crystal; symmetry; method; remark; net moment [μB/atom]
monoclinic BaSc3Te6 (barium scandium telluride); No. 12; r2SCAN meta-GGA; -; 0.00
trigonal La3Al2I4 (lanthanum aluminum iodide); No. 156; r2SCAN meta-GGA; the magnetic order is undecided; 0.16
Hg3CdBr8; R-3m; r²SCAN+rVV10; -; 0.00
tetragonal In2GeS; No. 122; HSE06 hybrid DFT; -; 0.00
tetragonal Tl4PbTeBr8; No. 82; r²SCAN+rVV10; -; 0.00
monoclinic Ge9O3N10; No. 11; r2SCAN meta-GGA; -; 0.00
BaSrLa2Sc2HfRu2As2O8; I4mm; r2SCAN meta-GGA; -; 0.00
rhombohedral PbBiSe3 (lead bismuth selenide); No. 160; r²SCAN+rVV10; -; 0.00
tetragonal intermetallic IrPdIn2; No. 123; r²SCAN+rVV10; -; 0.00
orthorhombic Ba(IO3)2; No. 60; r²SCAN+rVV10; -; 0.00
trigonal CsFe3Te3 (cesium iron telluride); No. 147; r2SCAN meta-GGA; -; 0.00
V3B4; Immm; r2SCAN meta-GGA; -; 0.00
YSnSi; Cmcm; rev-vdW-DF2; -; 0.00
MgZnGe3Te5; R3m; r²SCAN+rVV10; -; 0.00
cubic AlHf4S8 (aluminum hafnium sulfide); No. 216; r²SCAN+rVV10; -; 0.00
trigonal intermetallic Ta3Cr8Al; No. 156; r2SCAN meta-GGA; -; 0.00